First-principles data

r2SCAN+rVV10 gives AgMg₂GaTe₄ (I4̄2m) a density of 4.81 g/cm³, an energy above competing phases of 15 meV/atom and a cohesive energy of 3.13 eV/atom.
DFT-r2SCAN gives LiCaNiH₆ (F4̄3m) an energy of formation of -0.38 eV per atom.